CuBaGe3 (Fmm2) | HSE06 hybrid DFT | density of states within about 0.4 eV of the Fermi energy 0.194 states/eV per atom
TaNbCr4C4N2 (Imm2) | r2SCAN+rVV10 | density of states within about 0.4 eV of the Fermi energy 0.339 states/eV per atom
1T-WS2 (P-3m1) | HISS+SOC | density of states within about 0.4 eV of the Fermi energy 0.283 states/eV per atom
Pd8Pt2NbTa (C2/m), uniaxial strain ε = +3% along [100] | DFT (PBEsol) | density of states within about 0.4 eV of the Fermi energy 0.645 states/eV per atom | E_strain 7.296 meV/atom | uniaxial stress (tension positive) 5.353 GPa
CrNi2PtN (P4/mmm) | DFT-LDA | density of states within about 0.4 eV of the Fermi energy 1.168 states/eV per atom | spin polarization near the Fermi level 26.90 % | largest single-site spin moment (m_max) 1.875 μB
NiIn2 (Fm-3m) | MS1 (remark: doubtful) | density of states within about 0.4 eV of the Fermi energy 0.404 states/eV per atom
InRuIrSn (Imm2) | r2SCAN meta-GGA | density of states within about 0.4 eV of the Fermi energy 0.546 states/eV per atom | Γ-point frequency of the computational cell's topmost phonon branch 199.3 1/cm
Ni2IrCoW2Si6 (Fmm2) | HSE06 hybrid DFT | density of states within about 0.4 eV of the Fermi energy 0.407 states/eV per atom | ΔE_mix vs. Pmm2 WCoNiSi3 and Pmm2 WIrNiSi3 3.201 meV/atom
PdCu2Ti (P4/mmm) | r2SCAN+rVV10 | density of states within about 0.4 eV of the Fermi energy 0.944 states/eV per atom | spin polarization near the Fermi level 34.10 % | largest single-site spin moment (m_max) 0.954 μB
Al3NiTa2 (P63/mmc), under 20 GPa pressure | r2SCAN+rVV10 | density of states within about 0.4 eV of the Fermi energy 0.362 states/eV per atom
YAgCuIn (Imm2) | HSE12s | density of states within about 0.4 eV of the Fermi energy 0.282 states/eV per atom
Pt3Nb (Pm-3m) | AM05 | density of states within about 0.4 eV of the Fermi energy 1.139 states/eV per atom
AlAg2Pd2 (Fmmm) | vdW-DF-cx | density of states within about 0.4 eV of the Fermi energy 0.273 states/eV per atom
Ir3Ni5Ta4 (C2/m) | BEEF-vdW | density of states within about 0.4 eV of the Fermi energy 0.875 states/eV per atom | ΔE_mix vs. Cmmm TaIr2 and Cmmm TaNi2 9.208 meV/atom
AlWBa2O6 (Fm-3m) | r2SCAN meta-GGA | density of states within about 0.4 eV of the Fermi energy 0.466 states/eV per atom
Zn4Pd6TiHf (I4/mmm) | optB86b-vdW+SOC | density of states within about 0.4 eV of the Fermi energy 0.536 states/eV per atom